a ligand-exchange intermediate for RhCl3(g) + Ga(CH3)3(g) → Rh(CH3)Cl2(g) + Ga(CH3)2Cl(g) (singlet, with both the old and the new bonds) was studied in ωB97X-D3(BJ), where its separation of the gallium and chlorine atoms between which the reaction forms a bond equals 2.36 Å and its MBO(Ga–Cl) for the bond formed during the reaction equals 0.44.